First-principles data

According to PBE, K₂InCoF₆ (space group #225) (remark: doubtful) has a ⟨d_NN⟩ of 2.283 angstrom and a mean In-site bond distance (CN = 6) of 2.255 angstrom.
According to PET-MAD-S 1.6 (machine-learned potential), AuAg₂Sn (space group #225) (remark: without LO-TO splitting) has an ω_max(Γ) of 123 1/cm.